According to transition-state theory on HSE06-D3(BJ)//r2SCAN+rVV10, the reaction GeH4 → GeH3* + H* (with the H going to the surface's O, opening one of the surface's Si-O bonds) on methylated amorphous SiO2 (a model of SiOCH), with 2.8 Si-CH3 and 1.4 OH per nm² (1.45 nm² cell, gas at 10 Pa) (remark: r2SCAN+rVV10 missed its lab check on sticking probabilities; a lower path may exist; one patch of a glass that a learned potential made; the slab may have a lower form; with estimated vibrations) has a log10 of the rate constant of the reaction from the adsorbed state in s⁻¹ (250 °C) of -15.7.